Calculated properties

| formula | method | remark | result |
|---|---|---|---|
| isomerization of the cyclic adsorbate cyclo[CCCH(O)CHCHCH]* to ring-opened CHCHCHCCCHO* on Ru(10-11) | harmonic transition-state theory on rev-vdW-DF2 | this method missed its lab check on barriers | log10 of the forward rate constant in s⁻¹ (200 °C) 6.8; log10 of the forward rate constant in s⁻¹ (300 °C) 8.0; log10 of the forward rate constant in s⁻¹ (400 °C) 8.8; log10 of the backward rate constant in s⁻¹ (300 °C) -0.1 |
| Mo(C2H5)Cl3(ads) → Mo(C2H4)Cl3(ads) + H(ads) on the Mo(110) surface | harmonic transition-state theory on optB88-vdW//rev-vdW-DF2 | the same calculation in rev-vdW-DF2 missed its lab check on barriers; a bond is so stretched that an adsorbate may be little more than its pieces | log10 of the forward rate constant in s⁻¹ (200 °C) 7.3; log10 of the forward rate constant in s⁻¹ (300 °C) 8.2; log10 of the forward rate constant in s⁻¹ (400 °C) 9.0 |
| NH2NH(ads) → NHNH(ads) + H(ads) on the Ir(211) surface | harmonic transition-state theory on RPBE//rev-vdW-DF2 | - | log10 of the forward rate constant in s⁻¹ (200 °C) 8.1; log10 of the forward rate constant in s⁻¹ (300 °C) 9.1; log10 of the forward rate constant in s⁻¹ (400 °C) 9.8; log10 of the backward rate constant in s⁻¹ (300 °C, per site at unit coverages) 0.4 |
| CH3CH2CHC(ads) → CH3CHCHC(ads) + H(ads) on the Rh(111) surface | harmonic transition-state theory on r²SCAN+rVV10//rev-vdW-DF2 | the same calculation in rev-vdW-DF2 missed its lab check on barriers; the slab's lower magnetic state isn't used | log10 of the forward rate constant in s⁻¹ (200 °C) 6.3; log10 of the forward rate constant in s⁻¹ (300 °C) 7.4; log10 of the forward rate constant in s⁻¹ (400 °C) 8.2; log10 of the backward rate constant in s⁻¹ (300 °C, per site at unit coverages) 6.3 |